formula & symmetry & expt. & theory & result \\
\hline
Sr$_2$MgB$_2$O$_6$ & C2/m, no. 12 & - & r²SCAN & phonon frequency ω of the mode with the highest Raman intensity 951 cm^-1; % of total integrated Raman intensity in the dominant peak 27; absolute Raman scattering efficiency of the strongest line 21 ×10⁻⁹ per cm per sr; total Raman scattering efficiency 79 ×10⁻⁹ per cm per sr; average electronic dielectric constant 3.02 \\
C15 Rh$_2$Sr & - & - & r²SCAN & phonon frequency ω of the mode with the highest Raman intensity 153 cm^-1 \\
AgTbTe$_2$ & P$\bar{4}$2$_1$m, no. 113 & - & r2SCAN+rVV10 and r2SCAN & phonon frequency ω of the mode with the highest Raman intensity 130 cm^-1; % of total integrated Raman intensity in the dominant peak 47; absolute Raman scattering efficiency of the strongest line 3100 ×10⁻⁹ per cm per sr; total Raman scattering efficiency 6500 ×10⁻⁹ per cm per sr; average electronic dielectric constant 9.96 \\
Pb4Zr3TiO12 & Pm & - & r²SCAN & phonon frequency ω of the mode with the highest Raman intensity 146 cm^-1; % of total integrated Raman intensity in the dominant peak 16; absolute Raman scattering efficiency of the strongest line 300 ×10⁻⁹ per cm per sr; total Raman scattering efficiency 1900 ×10⁻⁹ per cm per sr; average electronic dielectric constant 5.64 \\
Cu$_2$BaSiSeS$_3$ & P1, no. 1 & - & r²SCAN & phonon frequency ω of the mode with the highest Raman intensity 342 cm^-1; % of total integrated Raman intensity in the dominant peak 32; absolute Raman scattering efficiency of the strongest line 840 ×10⁻⁹ per cm per sr; total Raman scattering efficiency 2700 ×10⁻⁹ per cm per sr; average electronic dielectric constant 5.78 \\
ordered CdTe$_{0.5}$Se$_{0.25}$S$_{0.25}$ & I$\bar{4}$2m, no. 121 & - & r2SCAN+rVV10 and r2SCAN & phonon frequency ω of the mode with the highest Raman intensity 136 cm^-1; % of total integrated Raman intensity in the dominant peak 73; absolute Raman scattering efficiency of the strongest line 820 ×10⁻⁹ per cm per sr; total Raman scattering efficiency 1100 ×10⁻⁹ per cm per sr; average electronic dielectric constant 6.89 \\
BaLiB$_3$S$_6$ & Cc, no. 9 & - & r²SCAN & phonon frequency ω of the mode with the highest Raman intensity 73 cm^-1; % of total integrated Raman intensity in the dominant peak 11; absolute Raman scattering efficiency of the strongest line 100 ×10⁻⁹ per cm per sr; total Raman scattering efficiency 950 ×10⁻⁹ per cm per sr; average electronic dielectric constant 3.98 \\
Dy3CuGeS7 & P63 & - & r²SCAN & phonon frequency ω of the mode with the highest Raman intensity 370 cm^-1; % of total integrated Raman intensity in the dominant peak 47; absolute Raman scattering efficiency of the strongest line 1900 ×10⁻⁹ per cm per sr; total Raman scattering efficiency 3900 ×10⁻⁹ per cm per sr; average electronic dielectric constant 7.13 \\
Cu2MgO4 & I41/a & - & r²SCAN & phonon frequency ω of the mode with the highest Raman intensity 532 cm^-1; % of total integrated Raman intensity in the dominant peak 60; absolute Raman scattering efficiency of the strongest line 10000 ×10⁻⁹ per cm per sr; total Raman scattering efficiency 16000 ×10⁻⁹ per cm per sr; average electronic dielectric constant 9.08 \\
grossite (Al$_4$CaO$_7$) & - & - & r²SCAN & phonon frequency ω of the mode with the highest Raman intensity 413 cm^-1; % of total integrated Raman intensity in the dominant peak 21; absolute Raman scattering efficiency of the strongest line 10 ×10⁻⁹ per cm per sr; total Raman scattering efficiency 49 ×10⁻⁹ per cm per sr; average electronic dielectric constant 2.68 \\
ordered In$_{0.5}$Ga$_{0.5}$N & I$\bar{4}$2d, no. 122 & - & r²SCAN & phonon frequency ω of the mode with the highest Raman intensity 498 cm^-1; % of total integrated Raman intensity in the dominant peak 39; absolute Raman scattering efficiency of the strongest line 580 ×10⁻⁹ per cm per sr; total Raman scattering efficiency 1500 ×10⁻⁹ per cm per sr; average electronic dielectric constant 6.98 \\
MgSr$_2$As$_2$ & Cmc2$_1$, no. 36 & - & r2SCAN+rVV10 and r2SCAN & phonon frequency ω of the mode with the highest Raman intensity 142 cm^-1; % of total integrated Raman intensity in the dominant peak 19; absolute Raman scattering efficiency of the strongest line 300 ×10⁻⁹ per cm per sr; total Raman scattering efficiency 1600 ×10⁻⁹ per cm per sr; average electronic dielectric constant 7.43 \\
PdSeO$_4$ & C2/c, no. 15 & - & r²SCAN & phonon frequency ω of the mode with the highest Raman intensity 408 cm^-1; % of total integrated Raman intensity in the dominant peak 20; absolute Raman scattering efficiency of the strongest line 830 ×10⁻⁹ per cm per sr; total Raman scattering efficiency 4100 ×10⁻⁹ per cm per sr; average electronic dielectric constant 4.09 \\
Be$_2$PN$_3$ & Cmc2$_1$, no. 36 & - & r²SCAN & phonon frequency ω of the mode with the highest Raman intensity 1017 cm^-1; % of total integrated Raman intensity in the dominant peak 24; absolute Raman scattering efficiency of the strongest line 53 ×10⁻⁹ per cm per sr; total Raman scattering efficiency 220 ×10⁻⁹ per cm per sr; average electronic dielectric constant 4.34 \\
C$_9$H$_{17}$NO$_6$ & P2$_1$, no. 4 & - & r2SCAN+rVV10 and r2SCAN & phonon frequency ω of the mode with the highest Raman intensity 3018 cm^-1; % of total integrated Raman intensity in the dominant peak 9; absolute Raman scattering efficiency of the strongest line 48 ×10⁻⁹ per cm per sr; total Raman scattering efficiency 530 ×10⁻⁹ per cm per sr; average electronic dielectric constant 2.50 \\
TiGeO4 & Cmmm & - & r²SCAN & phonon frequency ω of the mode with the highest Raman intensity 639 cm^-1; % of total integrated Raman intensity in the dominant peak 56; absolute Raman scattering efficiency of the strongest line 390 ×10⁻⁹ per cm per sr; total Raman scattering efficiency 710 ×10⁻⁹ per cm per sr; average electronic dielectric constant 5.38 \\
wurtzite GaN & - & electronic permittivity 5.35 & r²SCAN & phonon frequency ω of the mode with the highest Raman intensity 564 cm^-1; % of total integrated Raman intensity in the dominant peak 57; absolute Raman scattering efficiency of the strongest line 76 ×10⁻⁹ per cm per sr; total Raman scattering efficiency 130 ×10⁻⁹ per cm per sr; average electronic dielectric constant 5.42 \\
Ba2Si5N8 & Pmn21 & - & r²SCAN & phonon frequency ω of the mode with the highest Raman intensity 1146 cm^-1; % of total integrated Raman intensity in the dominant peak 12; absolute Raman scattering efficiency of the strongest line 25 ×10⁻⁹ per cm per sr; total Raman scattering efficiency 210 ×10⁻⁹ per cm per sr; average electronic dielectric constant 4.61 \\
alpha-CrCdO$_4$ & - & - & r²SCAN & phonon frequency ω of the mode with the highest Raman intensity 951 cm^-1; % of total integrated Raman intensity in the dominant peak 35; absolute Raman scattering efficiency of the strongest line 660 ×10⁻⁹ per cm per sr; total Raman scattering efficiency 1900 ×10⁻⁹ per cm per sr; average electronic dielectric constant 3.87 \\
Mo$_2$Tl$_3$LiO$_8$ & P6$_3$mc, no. 186 & - & r²SCAN & phonon frequency ω of the mode with the highest Raman intensity 323 cm^-1; % of total integrated Raman intensity in the dominant peak 16; absolute Raman scattering efficiency of the strongest line 160 ×10⁻⁹ per cm per sr; total Raman scattering efficiency 1000 ×10⁻⁹ per cm per sr; average electronic dielectric constant 3.95 \\
plumboselite (Pb$_3$O$_5$Se) & Cmc2$_1$, no. 36 & - & r2SCAN+rVV10 and r2SCAN & phonon frequency ω of the mode with the highest Raman intensity 145 cm^-1; % of total integrated Raman intensity in the dominant peak 25; absolute Raman scattering efficiency of the strongest line 510 ×10⁻⁹ per cm per sr; total Raman scattering efficiency 2000 ×10⁻⁹ per cm per sr; average electronic dielectric constant 5.04 \\
(H$_3$O)Al(H$_5$O$_2$)F$_5$·2H$_2$O & Pc, no. 7 & - & r2SCAN+rVV10 and r2SCAN & phonon frequency ω of the mode with the highest Raman intensity 3377 cm^-1; % of total integrated Raman intensity in the dominant peak 11; absolute Raman scattering efficiency of the strongest line 13 ×10⁻⁹ per cm per sr; total Raman scattering efficiency 130 ×10⁻⁹ per cm per sr; average electronic dielectric constant 2.02 \\
InPt$_2$Ti$_2$Sb & I$\bar{4}$2d, no. 122 & - & r²SCAN & phonon frequency ω of the mode with the highest Raman intensity 213 cm^-1; % of total integrated Raman intensity in the dominant peak 56; absolute Raman scattering efficiency of the strongest line 7800 ×10⁻⁹ per cm per sr; total Raman scattering efficiency 14000 ×10⁻⁹ per cm per sr; average electronic dielectric constant 19.15 \\
β-KSiH$_3$ & - & - & r²SCAN & phonon frequency ω of the mode with the highest Raman intensity 137 cm^-1; % of total integrated Raman intensity in the dominant peak 15; absolute Raman scattering efficiency of the strongest line 970 ×10⁻⁹ per cm per sr; total Raman scattering efficiency 6500 ×10⁻⁹ per cm per sr; average electronic dielectric constant 3.63 \\
BaSrAg2Te2F2 & P4mm & - & r²SCAN & phonon frequency ω of the mode with the highest Raman intensity 71 cm^-1; % of total integrated Raman intensity in the dominant peak 43; absolute Raman scattering efficiency of the strongest line 590 ×10⁻⁹ per cm per sr; total Raman scattering efficiency 1400 ×10⁻⁹ per cm per sr; average electronic dielectric constant 5.68 \\
ZnBeSe2 & Pna21 & - & r²SCAN & phonon frequency ω of the mode with the highest Raman intensity 186 cm^-1; % of total integrated Raman intensity in the dominant peak 41; absolute Raman scattering efficiency of the strongest line 200 ×10⁻⁹ per cm per sr; total Raman scattering efficiency 480 ×10⁻⁹ per cm per sr; average electronic dielectric constant 5.97 \\
ordered W$_{0.75}$Mo$_{0.25}$Se$_{0.5}$S$_{1.5}$ & P$\bar{6}$m2, no. 187 & - & r2SCAN+rVV10 and r2SCAN & phonon frequency ω of the mode with the highest Raman intensity 351 cm^-1; % of total integrated Raman intensity in the dominant peak 29; absolute Raman scattering efficiency of the strongest line 1300 ×10⁻⁹ per cm per sr; total Raman scattering efficiency 4600 ×10⁻⁹ per cm per sr; average electronic dielectric constant 11.29 \\
AlGaMgO$_4$ & P4$_1$22, no. 91 & - & r²SCAN & phonon frequency ω of the mode with the highest Raman intensity 762 cm^-1; % of total integrated Raman intensity in the dominant peak 50; absolute Raman scattering efficiency of the strongest line 36 ×10⁻⁹ per cm per sr; total Raman scattering efficiency 71 ×10⁻⁹ per cm per sr; average electronic dielectric constant 3.24 \\
Ta$_7$LuO$_{19}$ & P$\bar{6}$c2, no. 188 & - & r²SCAN & phonon frequency ω of the mode with the highest Raman intensity 88 cm^-1; % of total integrated Raman intensity in the dominant peak 25; absolute Raman scattering efficiency of the strongest line 290 ×10⁻⁹ per cm per sr; total Raman scattering efficiency 1200 ×10⁻⁹ per cm per sr; average electronic dielectric constant 5.06 \\
ZrLaF$_7$ & P2$_1$, no. 4 & - & r²SCAN & phonon frequency ω of the mode with the highest Raman intensity 620 cm^-1; % of total integrated Raman intensity in the dominant peak 27; absolute Raman scattering efficiency of the strongest line 16 ×10⁻⁹ per cm per sr; total Raman scattering efficiency 62 ×10⁻⁹ per cm per sr; average electronic dielectric constant 2.21 \\
TaGaSr$_2$O$_6$ & I4/m, no. 87 & - & r²SCAN & phonon frequency ω of the mode with the highest Raman intensity 854 cm^-1; % of total integrated Raman intensity in the dominant peak 24; absolute Raman scattering efficiency of the strongest line 45 ×10⁻⁹ per cm per sr; total Raman scattering efficiency 190 ×10⁻⁹ per cm per sr; average electronic dielectric constant 4.17 \\
Rb$_2$Sr$_2$C$_3$O$_9$ & I2$_1$3, no. 199 & - & r²SCAN & phonon frequency ω of the mode with the highest Raman intensity 1083 cm^-1; % of total integrated Raman intensity in the dominant peak 25; absolute Raman scattering efficiency of the strongest line 31 ×10⁻⁹ per cm per sr; total Raman scattering efficiency 120 ×10⁻⁹ per cm per sr; average electronic dielectric constant 2.52 \\